Computed values

Compound  System  Theory  Remark  Enthalpy at 298 K relative to the separated reactants [kJ/mol]
the product complex of the gas-phase abstraction Ir(MeCp)(chd) + F → Ir(cyclo[C(CH2)CHCHCHCH])(chd) + HF  doublet; chd: 1,3-cyclohexadiene  ωB97M-V//ωB97X-D3(BJ)  not checked against measurements  -201.3
reactant complex of the gas-phase protolysis Cu(iPr-amd) + H2O2 → Cu(OOH) + HiPr-amd  singlet; HiPr-amd: N,N'-diisopropylacetamidine, iPr-amd: N,N'-diisopropylacetamidinate  r2SCAN-D4//ωB97X-D3(BJ)  not checked against measurements  -121.4
gas-phase VCl₄···Al(C₂H₅)₃ adduct formed prior to ligand exchange to V(C₂H₅)Cl₃ and Al(C₂H₅)₂Cl  doublet spin state  r2SCAN-D4//ωB97X-D3(BJ)  not checked against measurements  -29.8
reactant complex of the gas-phase oxidative addition Ru(dmbd)(CO)2 + H2S → RuH(dmbd)(SH)(CO)2  singlet; dmbd: 2,3-dimethylbutadiene  PBE0-D3(BJ)//ωB97X-D3(BJ)  not checked against measurements  -94.9
complex between the products Pt(NH₂)₃F₃ and HF of the gas-phase Pt(NH₂)₂F₄ + NH₃ protolysis  spin singlet  PBE0-D3(BJ)//ωB97X-D3(BJ)  not checked against measurements; spin-contaminated; a species has a lower, rearranged form  -92.8
product complex for the gas-phase ligand-exchange reaction Nb(C₂H₅)F₄ + Zn(C₂H₅)₂ → Nb(C₂H₅)₂F₃ + Zn(C₂H₅)F  spin singlet  ωB97M-V//ωB97X-D3(BJ)  not checked against measurements  -45.6
reactant complex of the gas-phase ligand exchange SiH(CH3)2(N(CH3)2) + Al(CH3)3 → Si(CH3)3(N(CH3)2) + AlH(CH3)2  spin singlet  PBE0-D3(BJ)//ωB97X-D3(BJ)  not checked against measurements  -95.8
intermediate of the gas-phase reaction CoCp(CO)2 + Si(OH)(OSiH3)3 → Co(OH)(CO)2 + Si(OSiH3)3(cyclo[CHCHCHCHCH])  singlet, with both the old and the new bonds, off the path; second reactant: a molecular model of a lone silanol; surface modeled: silica  PBE0-D3(BJ)//ωB97X-D3(BJ)  not checked against measurements  183.8
an intermediate of the gas-phase ligand exchange NiCl2 + Ga(CH3)3 → Ni(CH3)Cl + Ga(CH3)2Cl  triplet, with both the old and the new bonds  r2SCAN-D4//ωB97X-D3(BJ)  not checked against measurements  -99.9
intermediate of the gas-phase ligand exchange Ta(N(CH3)2)5 + SiH2Cl2 → TaH(N(CH3)2)4 + SiHCl2N(CH3)2  on the singlet surface, new bonds made with the old ones still present  PBE0-D3(BJ)//ωB97X-D3(BJ)  not checked against measurements  -30.4
reactant complex of the gas-phase oxidative addition NbHCp2 + SiH2Cl2 → NbH(SiH2Cl)Cp2Cl  total spin 1  ωB97M-V//ωB97X-D3(BJ)  not checked against measurements  -20.9
precursor complex Ir(acac)(CO)·PH₃ of the gas-phase oxidative addition to IrH(acac)(PH₂)(CO)  singlet; acac: acetylacetonate  r2SCAN-D4//ωB97X-D3(BJ)  not checked against measurements  -255.6
the reactant complex of the gas-phase ligand exchange Mo((CH3)3CN)2(N(CH3)2)2 + BH3 → MoH((CH3)3CN)2(N(CH3)2) + BH2N(CH3)2  singlet  PW6B95-D3(BJ)//ωB97X-D3(BJ)  not checked against measurements  -176.7
the reactant complex of the gas-phase insertion RuF5 + SiF2 → Ru(SiF3)F4  quartet  PBE0-D3(BJ)//ωB97X-D3(BJ)  not checked against measurements  -172.9